First-principles data

Task: estimate the r²SCAN result for tetragonal CoNbTi₂(110) surface (space group P4/mmm) (film 4.2 angstroms in thickness).
Answer: mean density of states in a window of roughly ±0.2 eV centred on EF 0.912 states/eV per atom

Task: estimate the r²SCAN result for rhombohedral Pt₆ScMg₈(101̄1) surface (space group R3̄) (film 12.3 angstroms in thickness).
Answer: workfunction 3.7 eV

Task: estimate the r²SCAN result for orthorhombic Ga₂NiSc(010) surface (space group Cmcm) (film 9.5 angstroms in thickness).
Answer: specific surface energy 1.4 J/m^2

Task: estimate the rev-vdW-DF2 result for orthorhombic SbP₃S₆ (space group Pmc2₁).
Answer: electron effective mass m* 0.42 m_e